First-principles data

| Crystal | Space group | measured | Method | Heat of formation [eV/atom] |
|---|---|---|---|---|
| TaTc3C | Pm-3m | - | r2SCAN meta-GGA | -0.1 |
| CeLuPaO6 | Imm2 | - | r2SCAN+U | -4.0 |
| Na5Fe4O8 | P1 | - | r2SCAN+rVV10 | -1.7 |
| 6R-CaSi2 | R-3m | formation enthalpy -151.04 kJ/mol | r2SCAN meta-GGA | -0.4 |
| RbIn2Cl2F5 | I4/mmm | - | r2SCAN meta-GGA | -2.5 |
| Na4SnO3 | P-1 | - | r2SCAN meta-GGA | -1.5 |
| Pd2AgGa | Immm | - | r2SCAN meta-GGA | -0.5 |
| rubidium calcium tantalate | P4/mmm | - | r2SCAN+rVV10 | -3.2 |
| Ta3S4 | P-3m1 | - | r2SCAN+rVV10 | -1.1 |
| RbHgF3 | P6_3/mmc | - | r2SCAN+rVV10 | -2.1 |
| Ta3Co2Si3 | Cmcm | - | r2SCAN meta-GGA | -0.6 |
| SnS4 | P-1 | - | r2SCAN+rVV10 | -0.3 |
| Tl2GeMoF6 | Fm-3m | - | r2SCAN+U | -1.9 |
| NaCa2SbH2 | Cmcm | - | r2SCAN meta-GGA | -0.8 |
| Zr3Pd2Si3 | Cmcm | - | DFT (PBE) | -1.0 |
| NaMnF3 | Pnma | - | r2SCAN+U+rVV10 | -3.0 |